First-principles data

- hydroxylated monoclinic HfO2(-111) with terminal and bridging OH densities of 2.3 and 2.3 nm⁻² respectively, band of the antisymmetric deformation of CH3 bonded to Si (6 modes per cell) at the reacting site after the step O-H* + SiMe3(NMe2) → O-SiMe3* + HNMe2, cell covering 1.3 square nanometres: GGA-PBEsol (remark: not checked against measurements; the product may have lower forms; rough, from few k-points) absolute IR intensity A per cell (E ∥ surface, both directions summed) 6.9 km/mol
- clean, 2×1-reconstructed (001) face of silicon, band of the Si-H stretch of SiH bonded to Ge and two Si (one mode per cell) at the reacting site after the step SiH3CH3(g) → SiH2CH3* + H* (at the two atoms of one dimer (bare Si and bare Ge)), cell covering 2.4 square nanometres: GGA-PBEsol (remark: not checked against measurements; the product may have lower forms) per-cell infrared absorption intensity for light polarized normal to the surface 8.1 km/mol
- diamond(100)-(2×1), with one H on each dimer atom, band of the bend of CH bonded to three C (the lower in wavenumber of 2 such; 8 modes per cell), cell covering 1.0 square nanometres: GGA-PBEsol (remark: not checked against measurements; less sure, as it couples to atoms that were held; rough, from few k-points) absolute IR intensity A per cell (E ∥ surface, both directions summed) 0.2 km/mol
- β-Si3N4(0001) covered with NH2 (6.0 nm⁻²) and NH (6.0 nm⁻²), band of the twist of SiH2 bonded to I and N (mixed with the bend of NH bonded to two Si; skeletal bend at SiH2 bonded to I and N; one mode per cell) at the reacting site after the step N-H* + SiH2I2 → N-SiH2I* + HI, cell covering 1.5 square nanometres: rev-vdW-DF2 (remark: not checked against measurements; the product may have lower forms) per-cell infrared absorption intensity for light polarized normal to the surface 37 km/mol
- clean Cu(111) surface, band of the C-C stretch of CH3 bonded to C (mixed with the rock of CH3 bonded to C; skeletal bend at S bonded to C and two Cu; one mode per cell) at the reacting site after the step EtSH → SEt* + H* (EtSH dissociates at a bond to H), cell covering 0.9 square nanometres: rev-vdW-DF2 (remark: not checked against measurements; the product may have lower forms) per-cell infrared absorption intensity for light polarized normal to the surface 0.2 km/mol
- Ge(100)-(2×1) surface made up of H–Ge–Ge–OH dimers with all OH groups on one side of the row, band of the umbrella of CH3 bonded to N (3 modes per cell) at the reacting site after the step O-H* + Hf(NEtMe)4 → O-Hf(NEtMe)3* + HNEtMe, cell covering 1.3 square nanometres: GGA-PBEsol (remark: not checked against measurements; the product may have lower forms; rough, from few k-points) absolute IR intensity A per cell (E ∥ surface, both directions summed) 25 km/mol
- amorphous Si2N2O slab bearing 1.7 NH2, 3.4 OH and 3.4 NH per square nanometer of surface, band of the symmetric Si-N stretch of NH bonded to two Si (one mode per cell), cell covering 1.2 square nanometres: GGA-PBEsol (remark: not checked against measurements; one small patch, and a learned potential made the glass; less sure, as it couples to atoms that were held) per-cell infrared absorption intensity for light polarized normal to the surface 9.2 km/mol
- Si0.25Ge0.75(001)-2×1:H (termination intact outside the reaction site), band of the symmetric Si-H stretch of SiH3 bonded to Si (2 modes per cell) at the reacting site after the step Si2H6(g) → SiH3* + SiH3* (at the two atoms of one dimer (bare Si and bare Si)), cell covering 2.5 square nanometres: GGA-PBEsol (remark: not checked against measurements; the product may have lower forms; rough, from few k-points) absolute IR intensity A per cell (E ∥ surface, both directions summed) 80 km/mol
- OH-terminated α-cristobalite SiO2(101) with 4.9 single Si-OH groups per nm², band of the Si-O stretch of OH bonded to Si (mixed with the motion of the slab's own bonds; one mode per cell) at the reacting site after the step Mo(CO)6 → Mo(CO)5* + CO, cell covering 1.6 square nanometres: GGA-PBEsol (remark: not checked against measurements; the product may have lower forms; rough, from few k-points) absolute IR intensity A per cell (E ∥ surface, both directions summed) 38 km/mol
- hydroxylated α-Al2O3(0001), with 5.1 terminal OH and 5.1 bridging OH per nm², band of the O-H stretch of OH bonded to Al (7 modes per cell), 1.4 nm² cell: GGA-PBEsol (remark: not checked against measurements) per-cell infrared absorption intensity for light polarized normal to the surface 180 km/mol
- zinc-blende ZnS(110) with 1 ML of H2S (one per surface Zn), one-third dissociated into SH and H, band of the S-H stretch of SH2 bonded to Zn (the 2nd highest in wavenumber of 6 such; 3 modes per cell), cell covering 1.2 square nanometres: rev-vdW-DF2 (remark: not checked against measurements) per-cell infrared absorption intensity for light polarized normal to the surface 18 km/mol
- AlN(10-10) surface with each top-layer Al capped by one NH2 and each top-layer N by one H, band of the antisymmetric deformation of CH3 bonded to N (mixed with the antisymmetric deformation of CH3 bonded to C; scissor of CH2 bonded to C and N; 7 modes per cell) at the reacting site after the step N-H* + Hf(NEtMe)4 → N-Hf(NEtMe)3* + HNEtMe, cell covering 0.9 square nanometres: r2SCAN+rVV10 (remark: not checked against measurements; noisy force constants; the product may have lower forms) per-cell infrared absorption intensity for light polarized normal to the surface 3.7 km/mol